Relaxed structures from a DFT study of Er on Ga's site in Ga3AlP4 (P-43m)

They can include metastable forms and reference structures, such as a clean host or a free molecule. Learned potentials proposed many of the starting structures, and made any amorphous part.

A periodic cell (Al6ErGa17P24), relaxed in HSE06 with forces of up to 0.11 eV/Å left:
48
Lattice="-5.4595 -5.4595 5.4595 -5.4595 5.4595 5.4595 -5.4595 0 -10.9189" pbc="T T T"
P -6.956 1.199 -6.687
Ga -8.146 -2.74 -5.483
Al -5.459 -0.053 -5.414
Ga -8.232 2.717 -5.434
P -9.427 -4.251 -4.223
P -6.821 -1.395 -4.053
P -4.085 1.35 -4.097
P -9.574 1.359 -4.076
Er -10.922 -2.7 -2.72
Ga -5.456 -2.727 -2.685
Ga -2.728 -0.012 -2.731
Ga -8.133 0.052 -2.726
Ga -10.918 2.731 -2.729
P -12.262 1.359 -1.381
P -6.779 1.399 -1.363
P -9.552 4.088 -1.363
P -4.091 -1.357 -1.349
P -9.393 -1.208 -1.202
Al -5.454 0.003 0.003
Al -10.902 0.053 0.048
Ga -8.186 2.728 -0.004
Ga -8.138 -2.733 0.054
P -12.256 -1.394 1.339
P -6.823 4.102 1.348
P -6.798 -1.35 1.398
P -9.55 1.407 1.402
P -4.087 1.356 1.355
Ga -10.896 -2.727 2.705
Ga -13.601 -0.056 2.729
Ga -2.775 -0.059 2.729
Ga -8.185 0.014 2.729
Ga -5.458 2.734 2.684
Ga -5.476 -2.73 2.754
P -6.831 -4.111 4.095
P -4.12 -1.395 4.12
P -9.574 -1.347 4.062
P -12.286 1.356 4.103
P -6.821 1.407 4.057
P -4.093 4.067 4.055
Ga -8.235 -2.733 5.403
Al -5.47 0.052 5.412
Al -5.457 5.41 5.416
Al -10.921 0.003 5.456
Ga -8.187 2.729 5.461
P -6.975 -1.212 6.662
P -9.591 1.398 6.82
P -6.822 4.088 6.822
Ga -8.238 0.05 8.182

A periodic cell (Al6ErGa17P24, charge -1, atomic moments summing to 0.3 μB), relaxed in HSE06 with forces of up to 0.12 eV/Å left:
48
Lattice="-5.4595 -5.4595 5.4595 -5.4595 5.4595 5.4595 -5.4595 0 -10.9189" pbc="T T T"
P -9.559 -1.397 -6.811
P -6.941 1.2 -6.687
Ga -8.134 -2.756 -5.495
Al -5.443 -0.056 -5.421
Ga -8.225 2.707 -5.444
P -9.433 -4.242 -4.239
P -6.808 -1.405 -4.069
P -4.073 1.347 -4.106
P -9.566 1.352 -4.085
P -12.265 4.082 -4.11
Er -10.918 -2.704 -2.725
Ga -5.447 -2.733 -2.696
Ga -8.126 0.039 -2.734
Ga -2.719 -0.02 -2.742
Ga -10.909 2.717 -2.74
P -4.087 -1.356 -1.36
P -12.252 1.349 -1.395
P -6.773 1.394 -1.372
P -9.547 4.084 -1.374
P -9.388 -1.217 -1.203
Ga -8.126 -2.735 0.043
Al -5.444 -0.001 -0.007
Al -10.895 0.051 0.041
Ga -8.179 2.732 -0.016
P -12.253 -1.394 1.328
P -4.074 1.351 1.344
P -6.812 4.104 1.338
P -6.782 -1.349 1.391
P -9.538 1.402 1.39
Ga -10.892 -2.727 2.688
Ga -5.46 -2.729 2.748
Ga -2.755 -0.054 2.718
Ga -13.604 -0.048 2.714
Ga -8.177 0.004 2.719
Ga -5.448 2.73 2.671
P -9.572 -1.348 4.05
P -6.813 1.404 4.045
P -4.085 4.059 4.046
P -6.821 -4.113 4.081
P -12.278 1.348 4.093
Ga -8.224 -2.735 5.39
Al -10.912 -0.002 5.445
Al -5.456 0.05 5.393
Ga -8.174 2.734 5.448
Al -5.451 5.409 5.4
P -6.956 -1.221 6.637
P -9.578 1.395 6.806
Ga -8.225 0.038 8.163

A periodic cell (Al6ErGa17P24, charge +2), relaxed in HSE06 with forces of up to 0.17 eV/Å left:
48
Lattice="-5.4595 -5.4595 5.4595 -5.4595 5.4595 5.4595 -5.4595 0 -10.9189" pbc="T T T"
P -6.933 1.176 -6.656
Ga -8.16 -2.744 -5.465
Al -10.891 5.425 -5.486
Al -5.435 -0.086 -5.38
Ga -8.194 2.735 -5.42
P -9.463 -4.209 -4.159
P -4.078 1.336 -4.09
P -9.552 1.354 -4.059
P -12.257 4.09 -4.1
P -6.827 -1.428 -4.039
Er -11.177 -2.677 -2.884
Ga -8.165 -0.013 -2.707
Ga -2.724 -0.035 -2.733
Ga -10.914 2.744 -2.717
Ga -5.441 2.674 -2.737
P -4.1 -1.367 -1.36
P -12.251 1.342 -1.373
P -6.806 1.358 -1.358
P -9.549 4.076 -1.355
P -9.525 -1.346 -1.328
Ga -8.197 -2.743 0.008
Al -10.881 0.001 0.02
Al -5.465 -0.023 0
Ga -8.185 2.71 -0.013
P -12.238 -1.392 1.375
P -6.83 -1.372 1.36
P -4.087 1.34 1.36
P -9.562 1.389 1.38
P -6.833 4.072 1.359
Ga -5.502 -2.724 2.724
Ga -13.614 -0.05 2.742
Ga -2.745 -0.059 2.72
Ga -8.182 0.005 2.696
Ga -5.449 2.726 2.681
Ga -10.922 2.694 2.78
P -6.811 -4.125 4.082
P -4.107 -1.413 4.099
P -9.581 -1.322 4.051
P -12.306 1.34 4.114
P -6.861 1.412 4.051
P -4.083 4.045 4.071
Ga -8.243 -2.8 5.374
Al -5.39 0.095 5.362
Al -10.941 -0.01 5.463
Ga -8.181 2.746 5.471
P -7.134 -1.022 6.471
P -9.608 1.411 6.791
Ga -8.275 0.089 8.222

A periodic cell (Al6ErGa17P24, charge -2), relaxed in HSE06:
48
Lattice="-5.4595 -5.4595 5.4595 -5.4595 5.4595 5.4595 -5.4595 0 -10.9189" pbc="T T T"
P -9.548 -1.401 -6.807
P -6.931 1.205 -6.674
Ga -8.133 -2.774 -5.494
Al -5.44 -0.06 -5.41
Ga -8.234 2.692 -5.442
P -9.467 -4.216 -4.234
P -6.803 -1.424 -4.067
P -9.57 1.34 -4.078
P -4.073 1.347 -4.103
P -12.257 4.083 -4.102
Er -10.926 -2.705 -2.697
Ga -8.133 0.018 -2.73
Ga -2.72 -0.027 -2.741
Ga -10.91 2.701 -2.737
P -4.087 -1.352 -1.353
P -12.248 1.336 -1.395
P -6.781 1.388 -1.372
P -9.556 4.084 -1.376
P -9.402 -1.23 -1.194
Ga -8.127 -2.739 0.041
Al -5.45 -0.006 -0.004
Ga -8.187 2.736 -0.018
Al -10.896 0.049 0.053
P -12.268 -1.394 1.329
P -4.07 1.342 1.34
P -6.813 4.106 1.337
P -6.78 -1.353 1.398
P -9.535 1.403 1.396
Ga -10.902 -2.726 2.684
Ga -13.626 -0.033 2.705
Ga -8.177 -0.005 2.722
Ga -2.746 -0.047 2.724
Ga -5.451 2.724 2.664
Ga -5.455 -2.728 2.757
Ga -10.905 2.718 2.776
P -9.578 -1.353 4.049
P -6.817 1.405 4.047
P -4.089 4.046 4.046
P -6.821 -4.117 4.082
P -12.283 1.334 4.096
Ga -8.218 -2.735 5.393
Al -10.908 -0.006 5.447
Al -5.454 0.047 5.386
Al -5.454 5.406 5.396
Ga -8.17 2.74 5.454
P -6.928 -1.245 6.637
P -9.572 1.389 6.814
Ga -8.213 0.014 8.156

A periodic cell (Al6ErGa17P24, charge +1, atomic moments summing to 0.6 μB), relaxed in HSE06 with forces of up to 0.14 eV/Å left:
48
Lattice="-5.4595 -5.4595 5.4595 -5.4595 5.4595 5.4595 -5.4595 0 -10.9189" pbc="T T T"
P -6.913 1.225 -6.716
Ga -8.154 -2.756 -5.465
Al -5.452 -0.06 -5.419
Ga -8.21 2.704 -5.43
P -9.47 -4.216 -4.174
P -6.82 -1.407 -4.06
P -4.084 1.334 -4.099
P -9.562 1.351 -4.063
P -12.276 4.081 -4.094
Er -11.072 -2.621 -2.855
Ga -5.444 2.698 -2.754
Ga -5.468 -2.748 -2.688
Ga -8.15 0.004 -2.716
Ga -2.734 -0.032 -2.736
Ga -10.918 2.728 -2.724
P -4.1 -1.369 -1.357
P -12.259 1.347 -1.376
P -6.797 1.373 -1.367
P -9.553 4.077 -1.361
P -9.472 -1.296 -1.273
Ga -8.172 -2.752 0.024
Al -10.901 0.014 0.034
Al -5.469 -0.019 -0.004
Ga -8.193 2.709 -0.013
P -6.834 4.078 1.349
P -12.257 -1.401 1.356
P -6.822 -1.371 1.376
P -4.097 1.331 1.363
P -9.566 1.391 1.387
Ga -5.497 -2.732 2.738
Ga -13.619 -0.057 2.733
Ga -2.753 -0.061 2.735
Ga -8.191 0.005 2.705
Ga -5.462 2.722 2.679
P -6.823 -4.13 4.086
P -4.109 -1.419 4.105
P -9.582 -1.342 4.051
P -12.296 1.337 4.103
P -6.845 1.396 4.059
P -4.101 4.042 4.074
Ga -8.264 -2.799 5.374
Al -5.406 0.075 5.376
Al -5.451 5.412 5.436
Al -10.935 -0.012 5.459
Ga -8.189 2.737 5.464
P -7.119 -1.073 6.512
P -9.6 1.397 6.805
Ga -8.278 0.07 8.229

A periodic cell (Al6ErGa17P24), relaxed in DD-RSH-CAM with forces of up to 0.12 eV/Å left:
48
Lattice="-5.4595 -5.4595 5.4595 -5.4595 5.4595 5.4595 -5.4595 0 -10.9189" pbc="T T T"
P -6.96 1.222 -6.691
Ga -8.118 -2.731 -5.504
Al -5.485 -0.031 -5.407
Ga -8.257 2.726 -5.415
P -9.421 -4.227 -4.223
P -6.841 -1.366 -4.05
P -4.101 1.317 -4.074
P -9.602 1.356 -4.087
P -12.251 4.109 -4.099
Er -10.921 -2.714 -2.722
Ga -5.47 -2.727 -2.717
Ga -2.729 -0.075 -2.728
Ga -8.167 0.096 -2.718
Ga -10.917 2.73 -2.728
P -12.232 1.356 -1.372
P -9.584 4.114 -1.36
P -4.134 -1.351 -1.346
P -6.798 1.417 -1.342
P -9.412 -1.23 -1.218
Ga -8.174 -2.814 0.019
Al -5.491 0.001 0.02
Ga -8.175 2.811 -0.007
Al -10.887 0.037 0.052
P -12.247 -1.404 1.335
P -6.778 4.115 1.35
P -6.847 -1.366 1.377
P -4.1 1.32 1.38
P -9.545 1.434 1.369
Ga -10.899 -2.723 2.728
Ga -5.479 -2.725 2.731
Ga -13.623 -0.092 2.712
Ga -2.755 -0.094 2.744
Ga -8.188 0.073 2.729
Ga -5.448 2.731 2.715
P -6.809 -4.147 4.074
P -9.526 -1.368 4.083
P -4.128 -1.407 4.122
P -12.274 1.319 4.078
P -6.823 1.426 4.088
Ga -8.196 -2.821 5.436
Al -10.882 0.001 5.438
Al -5.484 0.032 5.41
Ga -8.192 2.797 5.464
P -6.962 -1.233 6.677
P -9.576 1.416 6.802
Ga -8.21 0.095 8.177
P -9.534 -1.368 9.511
Al -10.887 -0.033 10.872

A periodic cell (Al6ErGa17P24, charge -1, atomic moments summing to 0.3 μB), relaxed in DD-RSH-CAM:
48
Lattice="-5.4595 -5.4595 5.4595 -5.4595 5.4595 5.4595 -5.4595 0 -10.9189" pbc="T T T"
P -6.908 1.196 -6.733
Ga -8.115 -2.748 -5.51
Ga -8.199 2.65 -5.462
Al -5.45 -0.03 -5.405
P -9.426 -4.217 -4.227
P -6.825 -1.37 -4.067
P -4.07 1.344 -4.097
P -9.593 1.357 -4.107
P -12.234 4.107 -4.121
Er -10.914 -2.686 -2.743
Ga -5.461 -2.73 -2.725
Ga -2.72 -0.07 -2.743
Ga -8.162 0.098 -2.732
Ga -10.912 2.723 -2.74
P -4.127 -1.338 -1.361
P -12.221 1.352 -1.376
P -9.576 4.107 -1.369
P -6.804 1.424 -1.35
P -9.405 -1.219 -1.224
Ga -8.14 -2.782 -0.019
Al -5.472 0.018 -0.001
Ga -8.186 2.81 -0.006
Al -10.875 0.048 0.061
P -12.242 -1.416 1.312
P -6.796 -1.379 1.35
P -6.773 4.119 1.339
P -4.09 1.321 1.381
P -9.517 1.4 1.395
Ga -10.899 -2.727 2.713
Ga -5.471 -2.729 2.738
Ga -13.617 -0.093 2.695
Ga -8.184 -0.076 2.721
Ga -2.746 -0.104 2.729
Ga -5.452 2.733 2.715
P -6.853 1.401 4.049
P -6.814 -4.14 4.075
P -9.561 -1.388 4.096
P -4.122 -1.404 4.12
P -12.266 1.311 4.059
Ga -8.198 -2.812 5.442
Al -10.881 0.014 5.442
Al -5.488 0.053 5.383
Ga -8.178 2.812 5.446
P -6.958 -1.218 6.652
P -9.564 1.426 6.798
Ga -8.206 0.094 8.176
P -9.514 -1.391 9.513
Al -10.874 -0.029 10.854

A periodic cell (Al6ErGa17P24, charge +2), relaxed in DD-RSH-CAM:
48
Lattice="-5.4595 -5.4595 5.4595 -5.4595 5.4595 5.4595 -5.4595 0 -10.9189" pbc="T T T"
Ga -8.192 -0.098 -8.183
P -9.564 -1.421 -6.793
P -6.942 1.213 -6.666
Ga -8.186 -2.82 -5.45
Al -5.452 -0.059 -5.397
Ga -8.255 2.736 -5.396
P -9.525 -4.184 -4.096
P -6.83 -1.439 -4.091
P -4.099 1.325 -4.067
P -12.239 4.104 -4.109
P -9.569 1.329 -4.042
Er -11.215 -2.597 -2.843
Ga -2.722 -0.089 -2.752
Ga -5.467 -2.741 -2.704
Ga -8.175 -0.091 -2.722
Ga -10.916 2.74 -2.719
Ga -5.452 2.717 -2.73
P -4.127 -1.343 -1.365
P -12.237 1.345 -1.367
P -6.817 1.34 -1.39
P -9.516 -1.358 -1.276
P -9.559 4.062 -1.326
Ga -8.188 -2.822 0.011
Al -16.351 0 -0.023
Al -10.882 0.009 0.029
Al -5.473 0.008 -0.004
Ga -8.184 2.65 -0.013
P -6.809 -1.386 1.33
P -6.807 4.065 1.325
P -12.258 -1.378 1.354
P -4.095 1.325 1.392
P -9.56 1.371 1.393
Ga -5.478 -2.719 2.729
Ga -13.646 -0.092 2.743
Ga -8.121 0.01 2.669
Ga -5.445 2.745 2.704
P -6.812 -4.14 4.059
P -9.54 -1.302 4.064
P -12.29 1.319 4.085
P -6.858 1.442 4.059
Al -5.384 0.12 5.34
Ga -8.215 -2.853 5.415
Al -10.913 0.013 5.456
Ga -8.19 2.82 5.461
P -7.141 -1.01 6.413
P -9.581 1.435 6.786
Ga -8.225 0.109 8.202
P -9.533 -1.366 9.534

A periodic cell (Al6ErGa17P24, charge -2), relaxed in DD-RSH-CAM with forces of up to 0.10 eV/Å left:
48
Lattice="-5.4595 -5.4595 5.4595 -5.4595 5.4595 5.4595 -5.4595 0 -10.9189" pbc="T T T"
P -9.573 -1.42 -6.791
P -6.907 1.192 -6.726
Ga -8.169 -2.818 -5.468
Ga -8.197 2.64 -5.46
Al -5.455 -0.042 -5.398
P -9.478 -4.235 -4.18
P -6.841 -1.393 -4.069
P -4.074 1.331 -4.094
P -9.597 1.358 -4.103
P -12.237 4.1 -4.125
Er -10.936 -2.669 -2.713
Ga -5.46 -2.731 -2.724
Ga -2.72 -0.083 -2.74
Ga -8.162 0.093 -2.733
Ga -10.916 2.721 -2.737
P -14.965 -1.394 -1.408
P -4.131 -1.336 -1.359
P -12.23 1.353 -1.365
P -9.576 4.102 -1.363
P -6.802 1.421 -1.349
P -9.397 -1.227 -1.213
Ga -8.146 -2.795 -0.014
Al -5.471 0.012 0
Ga -8.181 2.818 -0.004
Al -10.867 0.054 0.063
P -12.239 -1.414 1.311
P -6.766 4.124 1.344
P -6.794 -1.377 1.353
P -4.084 1.315 1.381
P -9.51 1.405 1.393
Ga -10.898 -2.727 2.711
Ga -5.469 -2.725 2.739
Ga -13.616 -0.096 2.704
Ga -8.181 -0.076 2.72
Ga -2.744 -0.106 2.731
Ga -5.445 2.731 2.715
P -6.848 1.403 4.05
P -6.812 -4.143 4.073
P -9.56 -1.384 4.091
P -12.265 1.305 4.063
Ga -8.192 -2.812 5.441
Al -10.878 0.005 5.44
Al -5.478 0.055 5.37
Ga -8.178 2.812 5.442
P -6.947 -1.225 6.636
P -9.563 1.424 6.796
Ga -8.197 0.094 8.167
Al -10.884 -0.038 10.845

A periodic cell (Al6ErGa17P24, charge +1, atomic moments summing to 0.6 μB), relaxed in DD-RSH-CAM:
48
Lattice="-5.4595 -5.4595 5.4595 -5.4595 5.4595 5.4595 -5.4595 0 -10.9189" pbc="T T T"
P -9.572 -1.417 -6.788
P -6.874 1.238 -6.767
P -9.534 4.074 -6.826
Ga -8.184 -2.819 -5.453
Ga -8.202 2.645 -5.451
Al -10.902 5.44 -5.474
Al -5.455 -0.046 -5.426
P -9.521 -4.194 -4.105
P -6.826 -1.415 -4.1
P -9.577 1.339 -4.068
P -4.104 1.318 -4.071
P -12.255 4.097 -4.098
Er -11.077 -2.513 -2.834
Ga -8.125 0.009 -2.758
Ga -5.471 -2.73 -2.704
Ga -2.73 -0.087 -2.742
Ga -10.918 2.732 -2.722
P -12.239 1.341 -1.361
P -6.79 1.364 -1.371
P -4.133 -1.346 -1.348
P -9.559 4.058 -1.331
P -9.431 -1.274 -1.247
Ga -8.185 -2.821 0.018
Al -10.896 0.002 0.047
Al -5.483 -0.003 0.02
Ga -8.193 2.652 -0.006
P -12.277 -1.409 1.334
P -6.819 4.063 1.331
P -6.83 -1.383 1.362
P -4.101 1.327 1.383
P -9.573 1.377 1.398
Ga -10.913 -2.729 2.718
Ga -5.481 -2.721 2.739
Ga -13.642 -0.102 2.738
Ga -2.744 -0.096 2.739
Ga -8.153 0.025 2.699
Ga -5.448 2.744 2.71
P -9.582 -1.313 4.048
P -6.815 -4.151 4.062
P -12.289 1.32 4.083
P -6.844 1.426 4.082
Ga -8.299 -2.846 5.314
Al -5.423 0.079 5.376
Al -10.929 0.008 5.467
Ga -8.197 2.814 5.467
P -7.156 -1.086 6.462
P -9.583 1.42 6.801
Ga -8.24 0.095 8.221
